* La2Co2S5 (Pbam): r2SCAN+rVV10 total magnetic moment per atom 0.00 μB per atom
* Cu3NiO6 (C2/m): r2SCAN+U total magnetic moment per atom 0.00 μB per atom
* MnSi₂Ta (#63): r2SCAN total magnetic moment per atom 0.00 μB per atom
* BaLaNbO₅ (#129): r2SCAN total magnetic moment per atom 0.00 μB per atom